DFT results

[TASK] Ga dangling bond (backed by two As and one O) with Ge in place of the Ga near the interface of Al2O3 on cation-terminated In0.5Ga0.5As(001), in In0.5Ga0.5As, 0.3 Å from the lower cation-terminated In0.5Ga0.5As(001)/Al2O3 interface (no. 2) (remark: one site in one model; shallow levels aren't counted): thermodynamically stable charge state for all Fermi levels in the In0.5Ga0.5As gap = 0.00 e